{"formula": "Ni-doped Pt(111) (one substitutional Ni in the topmost layer)", "xc": "BEEF-vdW on rescaled rev-vdW-DF2 geometries", "remark": "the same calculation in rev-vdW-DF2 missed its lab check on pure metals; reference state: magnetic, but relaxed without spin", "energy of segregation from the corresponding site 4.6 Å deep to this site (negative if favorable) [eV]": 0.46}
{"formula": "amorphous In-Ga-Zn-O (In:Ga:Zn = 5:1:6)", "case": "O atom (bonded to 3 In and 1 Zn; 3.84 Å from the defect) at an O vacancy holding one H (charge -1; as H on metal; the missing O was bonded to 1 In, 1 Ga and 2 Zn; nearest metals Zn at 1.9 Å, Ga at 1.9 Å, In at 2.2 Å, Zn at 2.3 Å and Zn at 3.4 Å)", "xc": "HSE06 on r2SCAN geometries", "remark": "such values missed their lab check; a learned potential made the glass; it may ionize in a larger cell; metals trap two of the electrons, and in HSE06 such forms are almost never as stable as charge +1", "C_Q (e²qQ/h) of ¹⁷O [MHz]": -3.71}
{"formula": "cubic CdTe (cadmium telluride)", "sg": "No. 216", "case": "intrinsic SF on (111), n-type, carrier concentration 10×10²⁰ cm⁻³", "xc": "r²SCAN", "expansion normal to the fault plane [Å]": 0.013}
{"formula": "β-Si3N4(0001) with 6.0 OH and 6.0 NH per nm², carrying the product of O-H* + MoOF4 → O-MoOF3* + HF", "case": "H2 adsorbed, at a gas pressure of 10 Pa, in a 1.50 nm² simulation cell", "xc": "transition-state theory on HSE06-D3(BJ)//r2SCAN+rVV10", "remark": "not checked against measurements; the precursor's own reaction is doubtful; the slab has a lower form", "common logarithm of the fraction of sites occupied by the intact molecule at equilibrium at 250 °C, disregarding reactions": -7.9}
{"formula": "amorphous In-Ga-Zn oxide (In:Ga:Zn = 1:1:2)", "case": "In atom (bonded to 4 O; to 5 O without the defect; 2.32 Å from the defect) at an O vacancy (charge +2; the missing O was bonded to 1 In, 1 Ga and 2 Zn; nearest metals Zn at 1.7 Å, In at 2.3 Å, Ga at 2.5 Å, Zn at 3.1 Å and Zn at 3.3 Å)", "xc": "r²SCAN", "remark": "such values missed their lab check, which had only other elements; a learned potential made the glass; includes a lasting rearrangement of the glass", "¹¹⁵In nuclear quadrupole coupling constant (C_Q) [MHz]": 260, "EFG asymmetry parameter η": 0.73}
{"formula": "BN", "sg": "F-43m", "case": "interstitial H, neutral, 1 unpaired electron, 1e20 defects/cm³, 300 K, relaxation-time approximation", "xc": "PBEsol (partly with r2SCAN force constants) + T-matrix and Boltzmann transport", "remark": "the same calculation in r2SCAN missed its lab check; leaves out scattering by the defect's spin or reorientation; from a small supercell, whose images affect the defect strongly", "phonon frequency f_50 at 50% of the accumulated κ_ph [THz]": 8.0, "mean free path below which phonons carry 50% of the heat [nm]": 430}
{"formula": "monoclinic hafnium dioxide", "case": "F_O–F_i complex, global-minimum configuration found for each charge state", "xc": "r²SCAN", "remark": "one charge would lose its carrier to a band; not checked against measurements", "charge-state transition level (-/0) referenced to the VBM [eV]": 4.77, "d(E_T − E_V)/dp, 0/-1 level [meV/GPa]": 20, "pressure coefficient of E_C − ε(0/-1) [meV/GPa]": -15}
{"formula": "clean Cu(111)", "case": "etch step CF4(g) → CF3 (on 1 Cu) + F (on 3 Cu) (CF4 breaking its C-F bond), 0.88 nm² surface cell", "xc": "RPBE//r2SCAN+rVV10", "remark": "not checked against measurements", "binding energy of the reactant on the surface before reaction (negative if bound) [eV]": 0.13, "ΔE_rxn (separated reactants → product) [eV]": 1.01}
{"formula": "surface-bound SiClI on (210)-oriented TiSi (silicon termination, axial lengths b < c < a)", "xc": "optB88-vdW//rev-vdW-DF2", "remark": "the same calculation in rev-vdW-DF2 missed its lab check", "formation energy referenced to gas-phase HCl, SiH4, HI and H2 [eV]": -2.88}
{"formula": "CsCl-type LiAg", "case": "r2SCAN lattice parameters and atomic positions", "xc": "r2SCAN+SOC + Boltzmann transport with a constant mean free path", "remark": "the same calculation in r2SCAN missed its lab check", "ordinary R_H at 295 K (low-field limit, negative if electron-like) [×10⁻¹⁰ m³/C]": -1.19}
{"formula": "AbA BcB AbA BaB stacked WSe2 homostructure of 4 layers", "case": "stacking written from the bottom layer up, anion sites capitalized", "xc": "HSE06 on r2SCAN+rVV10 geometries", "remark": "not checked against measurements", "wavefunction weight on layer 1 from the bottom at the conduction band edge E_c [%]": 10, "wavefunction weight on layer 2 from the bottom at the conduction band edge E_c [%]": 24, "wavefunction weight on layer 3 from the bottom at the conduction band edge E_c [%]": 43, "wavefunction weight on layer 4 from the bottom at the conduction band edge E_c [%]": 23}
{"formula": "*SiH2N(C(CH3)(NCH3))(CH3) → *SiHN(C(CH3)(NCH3))(CH3) + *H on CoSi(100) (Co/Si-term.)", "xc": "optB88-vdW//rev-vdW-DF2", "remark": "the same calculation in rev-vdW-DF2 missed its lab check; the top lies below the separated reactants or products", "energy barrier for the surface reaction from the adsorbed initial state [eV]": 0.43}
{"formula": "clean Co(0001)", "case": "ordered monolayer of the sulfonic acid C12H26O3S (R-SO3H → RSO3* + ½ H2, R = dodecyl), 4.76 molecules/nm², 1 per cell", "xc": "rev-vdW-DF2", "remark": "this kind of calculation missed its lab check", "SAM thickness (uncoated surface's top atom to molecules' top atom, H atoms excluded) [Å]": 15.5}
{"formula": "an O vacancy near the interface of Al2O3 on GaN(0001)", "case": "4.8 Å into the amorphous Al2O3 from interface 1, the Ga face, (0001), of GaN against Al2O3, at a site bonded to 3 Al", "xc": "TASK", "remark": "one site in one model; a metastable level in HSE06; not converged with the cell's size; the same calculation in HSE06 missed its lab check", "thermodynamic charge-state transition energy (+1/0) from the valence band top of GaN [eV]": 1.34}
{"formula": "Hf0.5Zr0.5O2 (polar orthorhombic Pca2₁) doped with Ba on 6.25% of the cation sublattice and charge-balanced by vacancies on 3.12% of O sites", "case": "(111) film, +2% biaxial strain, one Hf15Zr15Ba2O62 SQS", "xc": "r2SCAN+rVV10", "remark": "not checked against measurements; the polar phase is strongly distorted", "mean static dielectric constant at fixed strain": 29.3, "static relative permittivity ε_r along the film normal at constant strain": 27.0, "mean optical dielectric constant": 4.82, "static k value along the long a-axis at fixed strain": 23.2, "static dielectric constant along b at fixed strain": 27.7, "static k value along the polar c axis at fixed strain": 36.9}
{"formula": "melt-quenched amorphous InGaZnO4 (quench rate 3 K/ps)", "case": "O atom (bonded to 3 In and 1 Ga; 3.44 Å from the defect) at an O vacancy holding one H (charge -1; as H on metal; the missing O was bonded to 2 In and 1 Zn; nearest metals In at 1.8 Å, In at 1.8 Å, Zn at 2.0 Å, Ga at 3.0 Å and Ga at 3.4 Å)", "xc": "HSE06 on r2SCAN geometries", "remark": "such values missed their lab check; a learned potential made the glass; metals trap two of the electrons, and in HSE06 such forms are almost never as stable as charge +1", "C_Q (e²qQ/h) of ¹⁷O [MHz]": -1.85}
{"formula": "entrance-channel complex of the gas-phase Si(CH3)3(OCH3) + Si(NH2)(OSiH3)3 → Si(CH3)3(NH2) + Si(OCH3)(OSiH3)3 reaction", "case": "singlet; second reactant: a molecular model of an amino group on oxide; surface modeled: silicon oxynitride", "xc": "ωB97X-D3(BJ)", "ΔS(298 K, 1 bar) relative to separated reactants [J/(mol K)]": -199.8, "sum of Hirshfeld atomic charges Σq over the fragment from reactant 1 [e]": 0.10}
{"formula": "cyclo-C(CHC)CCHCHCH adsorbed on Ir(111)", "xc": "rev-vdW-DF2", "Bader charge on the adsorbate (net) [e]": -0.68, "work function change upon adsorption at one adsorbate per 1.03 nm² [eV]": -0.98, "highest unscaled harmonic adsorbate frequency ω_max [cm⁻¹]": 3077}
{"formula": "orthorhombic Al3Ni", "sg": "No. 62", "case": "0.2 atomic percent excess nickel", "xc": "r2SCAN + dilute-defect thermodynamics", "remark": "this method missed its lab check on diffusion in compounds", "effective activation energy of Al vacancy diffusion along the c axis at 300 °C (formation + migration) [eV]": 1.70, "effective activation energy of Al interstitial diffusion along the c axis at 300 °C (formation + migration) [eV]": 3.05, "effective activation energy of Ni interstitial diffusion along the c axis at 300 °C (formation + migration) [eV]": 1.73}
{"formula": "RuO4 adsorbate on clean α-quartz SiO2(0001), siloxane-terminated", "case": "not dissociated, surface concentration 0.70E14 cm-2", "xc": "r2SCAN+rVV10", "shortest adsorbate-surface Ru(ads)···O(surf) contact (non-bonded) [Å]": 3.57, "largest adsorption-induced change in Ru-O bond length [Å]": 0.001}
{"formula": "surface reaction (CH3)3CNH2_ads → (CH3)3CNH_ads + H_ads on single-crystal Mo(111)", "xc": "harmonic transition-state theory on optB88-vdW//rev-vdW-DF2", "remark": "the same calculation in rev-vdW-DF2 missed its lab check on barriers", "log10 of the forward rate constant in s⁻¹ at 200 °C": 5.9, "log10 of the forward rate constant in s⁻¹ at 300 °C": 7.0, "log10 of the forward rate constant in s⁻¹ at 400 °C": 7.8, "log10 of the reverse reaction rate per site in s⁻¹ at unit coverages and 300 °C": -0.4, "common logarithm of the reaction probability per molecule striking the surface from the gas at 300 °C": 0.0}
{"formula": "amorphous In-Ga-Zn-O (In:Ga:Zn = 1:3:2)", "case": "Zn atom (bonded to 5 O; to 4 O without the defect; 3.58 Å from the defect) at an O vacancy holding two H (charge +2; as one H on metal and a hydroxyl; the missing O was bonded to 1 Ga and 3 Zn; nearest metals Ga at 1.7 Å, Zn at 2.1 Å, Zn at 2.2 Å, Zn at 2.7 Å and Ga at 3.0 Å)", "xc": "HSE06 on r2SCAN geometries", "remark": "such values missed their lab check; a learned potential made the glass; includes a lasting rearrangement of the glass", "⁶⁷Zn quadrupole coupling C_Q (eQV_zz/h) [MHz]": 23.8}
{"formula": "a-Ga2O3 with interstitial O", "case": "at the position where it settles into a peroxide moiety at charge 0, one O bridging Ga atoms at 1.89 and 2.02 Å, the other bridging Ga atoms at 1.88 and 2.05 Å", "xc": "r²SCAN", "remark": "a learned potential made the glass; not checked against measurements, and a related check on crystals missed; one site in one model", "charge-state transition level (2-/0) referenced to the VBM [eV]": 0.81}
{"formula": "isolated Co atom on 2×1-reconstructed Si(100) with each dimer atom capped by one Cl", "xc": "transition-state theory on PBEsol with r2SCAN+rVV10's prefactor", "remark": "the same calculation in r2SCAN+rVV10 missed its lab check on barriers; it lies within the top layers, so is no ordinary adatom; functionals disagree on its spin", "per-path rate constant for hopping in the lowest-barrier direction at 25 °C [s⁻¹]": 2e-17, "per-path rate constant for hopping in the lowest-barrier direction at 100 °C [s⁻¹]": 1.9e-11, "per-path rate constant for hopping in the lowest-barrier direction at 250 °C [s⁻¹]": 0.00012, "per-path rate constant for hopping in the lowest-barrier direction at 400 °C [s⁻¹]": 0.75}
{"formula": "Al(CH3) adlayer on the Al/Rh-terminated RhAl(110) surface", "case": "surface cell area 1.01 nm²", "xc": "r2SCAN+rVV10//rev-vdW-DF2", "remark": "not checked against measurements", "average formation energy per adsorbed species at 1.0 per square nanometre, referred to solid aluminum and the gases CH4 and H2 [eV]": -1.01, "average formation energy per adsorbed species at 2.0 per square nanometre, referred to solid aluminum and the gases CH4 and H2 [eV]": -1.03, "average formation energy per adsorbed species at 4.0 per square nanometre, referred to solid aluminum and the gases CH4 and H2 [eV]": -1.06, "average formation energy per adsorbed species at 5.9 per square nanometre, referred to solid aluminum and the gases CH4 and H2 [eV]": -1.00, "average formation energy per adsorbed species at 6.9 per square nanometre, referred to solid aluminum and the gases CH4 and H2 [eV]": -0.88, "average formation energy per adsorbed species at 7.9 per square nanometre, referred to solid aluminum and the gases CH4 and H2 [eV]": -0.77}
{"formula": "In2O3 in the amorphous state", "case": "In atom (bonded to 4 O and 1 H; to 4 O without the defect; 1.99 Å from the defect) at interstitial H (charge -1; as H on metal; nearest metals In at 1.8 Å, In at 2.0 Å, In at 2.8 Å, In at 3.2 Å and In at 3.3 Å)", "xc": "HSE06 on r2SCAN geometries", "remark": "such values missed their lab check, which had only other elements; a learned potential made the glass; usually not the lowest form at this charge", "¹¹⁵In nuclear quadrupole coupling constant (C_Q) [MHz]": 176}
{"formula": "reaction Mo((CH3)3CN)(N(CH3)2)* → Mo(N(CH3)2)* + (CH3)3CN* on Si-terminated Mo5Si3(110)", "xc": "harmonic transition-state theory on rev-vdW-DF2", "remark": "this method missed its lab check on barriers; no saddle was found on the path", "log10 of the reverse reaction rate per site in s⁻¹ at unit coverages and 300 °C": 9.2}
{"formula": "4H-SiC", "sg": "P63mc", "case": "O on C's site, 4H polytype, hexagonal (h) C site, charge +2, no free-carrier scattering, 1e20 defects/cm³, averaged over directions", "xc": "PBEsol (partly with r2SCAN force constants) + T-matrix and Boltzmann transport", "remark": "the same calculation in r2SCAN missed its lab check on dopants that give free carriers; the defect's scattering is probably a little low", "κ_L at 200 K [W/(m K)]": 435, "κ_L at 400 K [W/(m K)]": 173, "κ_L at 600 K [W/(m K)]": 113}
{"formula": "the reaction AlClI* → AlCl* + I* on Al/Ni-terminated NiAl(110)", "xc": "RPBE//rev-vdW-DF2", "remark": "this method puts whole depositions too far uphill", "reaction energy at infinite separation of the adsorbed species [eV]": -0.06}
{"formula": "the reaction Al(C2H5)3I* + TiI3* → Al(C2H5)2I* + Ti(C2H5)I3* on Al-terminated Al3Ti(110)", "xc": "r2SCAN+rVV10//rev-vdW-DF2", "remark": "this method puts whole depositions too far uphill; may include the slab's own magnetism", "reaction energy at infinite separation of the adsorbed species [eV]": -0.39}
{"formula": "orthorhombic ZrIr", "sg": "No. 63", "case": "structure optimized with r2SCAN, axes chosen so that b > c > a", "xc": "r2SCAN+SOC + Boltzmann transport with a constant mean free path", "remark": "the same calculation in r2SCAN missed its lab check; a component's sign depends on the scattering that is assumed; so anisotropic that a polycrystal's value can lie far from the mean", "weak-field ordinary Hall coefficient at 295 K with the magnetic field along the a axis [×10⁻¹⁰ m³/C]": 11.7, "ordinary R_H (B ∥ b, B → 0, 295 K) [×10⁻¹⁰ m³/C]": 0.998, "295 K low-field ordinary Hall coefficient (B along c, electrons negative, holes positive) [×10⁻¹⁰ m³/C]": 3.47, "ordinary R_H at 295 K (low-field limit, directional average, negative if electron-like) [×10⁻¹⁰ m³/C]": 5.38}
{"formula": "Ge (germanium)", "case": "Ru_i", "xc": "r²SCAN", "remark": "this charge state isn't settled", "net atomic charge of Ru from Bader analysis, defect charge state 0 [e]": -0.37}